First-principles data

When tetragonal SnErTe (space group #129) is calculated with DFT (r2SCAN), the average surface energy of the equilibrium crystal shape is 0.51 J m-2, the Wulff area fraction of the main facet family is 40 %, the flatness of the minimum-surface-energy crystal shape is 1.56, the Wulff shape elongation is 1, the equilibrium crystal shape (ECS) sphericity Ψ is 0.91 and the E_f of a 5 nm nanoparticle is -0.942 eV per atom.